First-principles data

Formula, Symmetry, Theory, Electron-phonon coupling λ
Zr3TiPb2N2, P3m1, linear response in PBEsol, 0.39
LaPt intermetallic, Cmcm, linear response in PBEsol, 0.40
ReAl4, Im-3m, linear response in PBEsol, 0.80
Ra3Pd2PtHg3, P-62m, linear response in PBEsol, 0.34
titanium molybdenum boride TiMo2B4, Immm, linear response in PBEsol, 0.41